Calculations on RaHfS3 in P6_3/mmc with r²SCAN+rVV10 yield a volume of 26 Å³/atom.
Calculations on Tl4As2O7 in P-3m1 with r²SCAN yield a density of 7.63 g/cm³, an energy above competing phases of 16 meV/atom and a cohesive energy of 3.81 eV/atom.
Calculations on RbLiWO4 in P6_3 with r²SCAN yield a formation energy of -2.4 eV/atom.
With r²SCAN, we obtain for Li2AuSb in F-43m a density of 7.85 g/cm³, an energy above competing phases of 6 meV/atom, a cohesive energy of 2.86 eV/atom and a states at Fermi level of 0.05 per eV per atom.
Calculations on Li2HfS3 in R-3 with HSE yield a theoretical band gap of 2.5 eV.
Calculations on Sr2AgO2I2 in I4/mmm with r²SCAN+rVV10 yield a volume of 24 Å³/atom.
With r²SCAN with independent particles and HSE06's gap, where absorption reaches 1 per μm, we obtain for SrBr2O4 in Fddd (gap: HSE06, wavelength: 589, thickness: 500) (remark: by direct transitions alone, 0.38 eV above the indirect gap) a photon energy at which absorption reaches 1 per μm of 3.66 eV.
Calculations on Y4Pt3 in I-43d with r²SCAN yield a volume of 24 Å³/atom.
With r²SCAN, we obtain for sodium yttrium sulfide (NaYS2) in R-3m a formation energy of -2.1 eV/atom.
Calculations on MnFe2H in Cm with r²SCAN yield a density of 7.06 g/cm³ and a cohesive energy of 3.62 eV/atom.
Calculations on KAu3Ge in P4mm with GGA-PBE yield a density of 9.69 g/cm³, an energy above competing phases of 8 meV/atom, a cohesive energy of 2.99 eV/atom and a states at Fermi level of 0.25 per eV per atom.
Calculations on Rh2IrO6 in C2/m with isotropic Eliashberg theory in PBEsol yield a superconducting temperature by isotropic Eliashberg theory of 0.0 K.
With HSE, we obtain for K2Pb2Ge2O7 in P-3 a volume of 18 Å³/atom.
With r²SCAN+rVV10, we obtain for Pt3C2O2 in P-31m a volume of 15 Å³/atom.
Calculations on LaFeN2 in I-42d with r²SCAN yield a largest atomic moment of 3.22 μB, a magnetisation of 0.00 T and a lead of parallel spins over the best other order of -491.2 meV per magnetic atom.
Calculations on La2NiIrSi2 in Imm2 with GGA-PBEsol yield a formation energy of -0.8 eV/atom.